tetragonal AlNb2Ta in P4/mmm, No. 123; WC (remark: doubtful); average vF: 3.237 10⁵ m/s
Ti2Rh in I4/mmm, -3.6% biaxial strain in the (001) plane; GGA-PBEsol; average vF: 4.631 10⁵ m/s; strain energy: 36.67 meV/atom; half-trace of the in-plane stress tensor (compression negative): -10.85 GPa
tetragonal AlAgTa2 in I4/mmm, No. 139; SOGGA (remark: doubtful); average vF: 4.396 10⁵ m/s; Drude plasma energy ħω_p along the c axis: 3.603 eV
cubic platinum diantimonide (PtSb2) in Fm-3m, No. 225; HSE (remark: doubtful); average vF: 8.518 10⁵ m/s
tetragonal Ga2AgZr in P4/mmm, No. 123; DFT-LDA (remark: doubtful); average vF: 6.191 10⁵ m/s
tetragonal Ga2AuZr in P4/mmm, No. 123; GGA-PBEsol (remark: doubtful); average vF: 6.402 10⁵ m/s
Ba2IrCu in R3m, at 2 GPa; optB88-vdW (remark: doubtful); average vF: 2.709 10⁵ m/s
Ag3Al in Pmm2; DFT-LDA (remark: doubtful); average vF: 9.373 10⁵ m/s
tetragonal Al2ZnZr in P4/mmm, No. 123; HISS (remark: doubtful); average vF: 10.26 10⁵ m/s
cubic AlLa3 in Pm-3m, No. 221; GGA-PBEsol (remark: doubtful); average vF: 3.055 10⁵ m/s
hexagonal rhodium (Rh) in P6_3/mmc, No. 194, -2% biaxial strain in the (0001) plane; vdW-DF2 (remark: doubtful); average vF: 3.683 10⁵ m/s
CdSnSe2 in P4/mmm; r²SCAN (remark: doubtful); average vF: 7.397 10⁵ m/s
YIr in P63/mmc; GGA-PBEsol; average vF: 3.588 10⁵ m/s; arithmetic mean of the Voigt and Reuss shear moduli: 39.95 GPa; VRH Young's modulus: 107.7 GPa; c11: 151.3 GPa; c12: 73.90 GPa; c13: 111.9 GPa
tetragonal SnAuMg2 in P4/mmm, No. 123; r²SCAN+SOC; average vF: 11.34 10⁵ m/s
Nb2MnRu in Fm-3m; HSE; average vF: 4.995 10⁵ m/s; arithmetic mean of the Voigt and Reuss shear moduli: 106.8 GPa; VRH Young's modulus: 280.2 GPa; c11: 415.4 GPa; c12: 164.3 GPa; c44: 95.85 GPa
cubic MgPd2Zr in Fm-3m, No. 225; revTPSS (remark: doubtful); average vF: 5.412 10⁵ m/s
cubic CuMoV2 in Fm-3m, No. 225; HSE (remark: doubtful); average vF: 2.795 10⁵ m/s
orthorhombic ZnPd3 in Pmmm, No. 47, on the lattice of Rh3Zn; GGA-PBEsol; average vF: 3.452 10⁵ m/s; direction-averaged Drude plasma frequency: 5.702 eV; direction-averaged ρλ: 8.564 10⁻¹⁶ Ω m²
tetragonal LaSr in P4/nmm, No. 129; GGA-PBEsol (remark: doubtful); average vF: 1.780 10⁵ m/s
tetragonal ZnAgCa2 in P4/mmm, No. 123; HSE (remark: doubtful); average vF: 6.370 10⁵ m/s
tetragonal GaGe in P4/nmm, No. 129; GGA-PBEsol (remark: doubtful); average vF: 11.13 10⁵ m/s
tetragonal NiMoGe2 in P4mm, No. 99, on the lattice of MoNiCu2; DFT-LDA; average vF: 4.295 10⁵ m/s
monoclinic ZrTi2C in C2/m, No. 12; HSE (remark: doubtful); average vF: 2.661 10⁵ m/s
orthorhombic ordered W0.5Mo0.5Rh in Pmm2, No. 25; r²SCAN (remark: doubtful); average vF: 5.196 10⁵ m/s